{"compound": "gaseous Ta(NEtMe)2", "system": "name: bis(ethylmethylamido)tantalum", "method": "ωB97M-V//ωB97X-D3(BJ)", "remark": "not checked against measurements", "vertical ionization potential [eV]": 5.82}
{"compound": "gaseous AlMe2(hfac)", "system": "name: (hexafluoroacetylacetonato)dimethylaluminium", "method": "ωB97M-V//ωB97X-D3(BJ)", "remark": "not checked against measurements", "vertical ionization potential [eV]": 9.57, "adiabatic IE [eV]": 8.82, "EA (vertical) [eV]": 1.71, "EA_ad [eV]": 2.30, "VDE of the anion [eV]": 2.78}